Calculated properties

Calculations on Ru(cyclo[CCHCHCHCHCH])(chd) adsorbed on Ru(0001) precovered with 3.8 CO per nm² (1.59 nm² cell, chd: 1,3-cyclohexadiene) with rev-vdW-DF2 yield a shortest Ru(adsorbate)–Ru(surface) bond length of 2.49 Å, a d(C_ads–Ru_surf), shortest of 2.15 Å, a r_max(Ru–C), adsorbate-internal bonds of 2.25 Å and a maximum C-C bond length within the adsorbate of 1.54 Å.